Calculated properties

Al-terminated Al<sub>3</sub>Ta(110) with C at the transition state for inward diffusion, C coverage 1.4 atoms/nm², between the most stable surface site and the most stable subsurface site up to 2.15 Å deep
functional: rev-vdW-DF2
C vibrational frequency (lower of two transverse modes, frozen lattice): 441 cm^-1
higher of the two C vibrational frequencies perpendicular to the path (host atoms fixed): 689 cm^-1